Simulation summary

DFT-PBE predicts that a 2D sheet of tantalum diselenide has a work function Φ of 4.64 eV.
TPSS predicts that a 2D sheet of carbon (+1% biaxial strain in its plane) has a work function Φ of 4.23 eV.
DFT-PBEsol gives a 2D sheet of tantalum(IV) sulfide (on the lattice of HfS2) a work function Φ of 5.25 eV.
DFT-PBEsol predicts that a 2D sheet of ZrSnSe₂Te₂ (+3% biaxial strain in its plane) (remark: doubtful) has a work function Φ of 5.56 eV.
DFT-PBEsol gives a 2D sheet of titanium diselenide (-0.5% biaxial strain in its plane) a work function Φ of 5.34 eV.
DFT-PBEsol predicts that a 2D sheet of tungsten telluride (-1.6% biaxial strain in its plane) has a work function Φ of 4.30 eV.
DFT-r2SCAN predicts that a 2D sheet of NbW₃S₈ (-2.4% uniaxial strain along a shortest lattice vector) has a work function Φ of 5.85 eV.
DFT-PBEsol gives a sheet of MoReSe4 (on the lattice of MoReS4) a work function Φ of 4.24 eV.
DFT-PBEsol predicts that a 2D sheet of TaTeSe (+2.4% uniaxial strain in its plane, at right angles to a shortest lattice vector, other dimensions held) has a work function Φ of 5.04 eV.
WC gives a 2D sheet of HfZrNbSe₆ (+1.5% biaxial strain in its plane) a work function Φ of 5.23 eV.
DFT-PBE gives a 2D sheet of SnSTe (remark: doubtful) a work function Φ of 5.73 eV.
DFT-PBEsol predicts that a 2D sheet of W₄STe₇ has a work function Φ of 4.34 eV.
DFT-PBE predicts that a 2D sheet of Ge₂Se₃S (remark: doubtful) has a work function Φ of 5.76 eV.
DFT-PBE predicts that a 2D sheet of HfSnSe₂Te₂ (+1.5% biaxial strain in its plane) (remark: doubtful) has a work function Φ of 5.52 eV.
DFT-PBEsol gives a sheet of NbTe2 a work function Φ of 5.05 eV.
DFT-PBEsol gives a sheet of HfSTe (remark: doubtful) a work function Φ of 4.76 eV.